DFT results

| formula | space group | theory | result |
|---|---|---|---|
| MgGa2Ge2 | P-3m1 | r2SCAN | shortest Ga–Ge distance 2.51 Å; shortest Mg–Ge distance 2.88 Å |
| Ba3Pt3Zn8 | Immm | r2SCAN | shortest Pt–Zn distance 2.51 Å; closest Zn–Zn contact distance 2.52 Å; shortest Ba–Pt distance 3.06 Å |